Simulation summary

- Cs2K3TlI6 (#12): r²SCAN+rVV10 energy above hull 30 meV/atom, cohesive energy 2.82 eV/atom, density 3.96 g/cm³, formation energy with spin-orbit coupling -1.512 eV/atom
- YPtAl6 (#123): r2SCAN meta-GGA field gradient Vzz (Y) 5.04 ×10²¹ V/m², field gradient's asymmetry (Y) 0.00